Calculated properties

Compound, Case, Functional, Remark, Result
"Si₃N₄(0001) (β phase, NH₂: 6.0 nm⁻², NH: 6.0 nm⁻²)", "C atom (in C8H10O2Ru; bonded to 3 H and C; one of 2 alike) of the adsorbed product of the step Ru(dmbd)(CO)3 → Ru(dmbd)(CO)2* + CO (dmbd = 2,3-dimethylbutadiene), coverage 0.67 per nm²", r²SCAN+rVV10, the product may have lower forms, smallest bonded C–H distance 1.09 Å; largest bond length d(C–H) 1.10 Å; C–C bond length 1.50 Å; height z (z = 0 at the top heavy atom of the adsorbate-free surface) 4.3 Å
gas-phase reaction GeH3(NEtMe) → GeH4 + MeN=CHMe, -, CCSD(T)//PBE0-D3(BJ), not checked against measurements, "ΔH‡ (298 K), one step 314.5 kJ/mol"